DFT results

With DFT-LDA, we obtain for a neutral Ti vacancy in rock-salt TiN [Fm-3m] (32-atom cell) a near-Fermi-level density of states (DOS, window half-width ≈ 0.4 eV) of 0.410 states/eV per atom. Calculations on C on the P site in NiAs-type AlP (-0.5% biaxial strain in the (0001) plane, 1/36 doping) with r2SCAN meta-GGA (remark: doubtful) yield a near-Fermi-level density of states (DOS, window half-width ≈ 0.4 eV) of 0.158 states/eV per atom. With DFT (PBEsol), we obtain for Ir on the Rh site in Ru5Rh2 [C2/m, #12] (substitution level 1/10) a near-Fermi-level density of states (DOS, window half-width ≈ 0.4 eV) of 1.037 states/eV per atom. With rev-vdW-DF2, we obtain for a neutral Ti-on-Mo antisite in Ti2NbMoN4 [P3m1] (32-atom cell) a near-Fermi-level density of states (DOS, window half-width ≈ 0.4 eV) of 0.517 states/eV per atom. With r2SCAN meta-GGA, we obtain for Mo7CrN8 [Cm] a near-Fermi-level density of states (DOS, window half-width ≈ 0.4 eV) of 0.403 states/eV per atom. Calculations on KBa3 [P63/mmc, #194] with RPBE yield a near-Fermi-level density of states (DOS, window half-width ≈ 0.4 eV) of 1.125 states/eV per atom. Calculations on Sb on the Sn site in TaSnSe4 [P-3m1, #164] (substitution level 1/4) with PBE+D3(BJ) yield a near-Fermi-level density of states (DOS, window half-width ≈ 0.4 eV) of 0.385 states/eV per atom. With PBE+D3, we obtain for N on the C site in Si2CGe [P63mc, #186] (substitution level 1/8) a near-Fermi-level density of states (DOS, window half-width ≈ 0.4 eV) of 0.198 states/eV per atom. With DFT (PBEsol), we obtain for Se on the C site in Nb2WCN2 [P3m1, #156] (substitution level 1/4) a near-Fermi-level density of states (DOS, window half-width ≈ 0.4 eV) of 0.198 states/eV per atom. Calculations on In on the Sn site in ZrTi2SnTe8 [P2/m, #10] (substitution level 1/4) with PBE+D3(BJ) yield a near-Fermi-level density of states (DOS, window half-width ≈ 0.4 eV) of 0.512 states/eV per atom. With DFT (PBEsol), we obtain for N on the O site (next to 2 Ti) in Ba2NbTiO6 [P4/mmm, #123] (substitution level 1/24) a near-Fermi-level density of states (DOS, window half-width ≈ 0.4 eV) of 0.188 states/eV per atom. With DFT-LDA, we obtain for Co3Al2GeO8 [Imm2, #44] (remark: doubtful) a near-Fermi-level density of states (DOS, window half-width ≈ 0.4 eV) of 0.526 states/eV per atom and a spin polarization near the Fermi level of 6.91 %. Calculations on Ti2WMoSe4Te3S [Pm, #6] with SCAN yield a near-Fermi-level density of states (DOS, window half-width ≈ 0.4 eV) of 0.504 states/eV per atom. With DFT (PBE), we obtain for C on the N site in Ga2NAs [P3m1, #156] (11.1% C doping) a near-Fermi-level density of states (DOS, window half-width ≈ 0.4 eV) of 0.136 states/eV per atom. With r2SCAN meta-GGA, we obtain for D0a NbNi3 a near-Fermi-level density of states (DOS, window half-width ≈ 0.4 eV) of 0.621 states/eV per atom. Calculations on a neutral N vacancy defect in Nb2CN [Imm2, #44] (supercell of 32 atoms) with r2SCAN meta-GGA yield a near-Fermi-level density of states (DOS, window half-width ≈ 0.4 eV) of 0.465 states/eV per atom.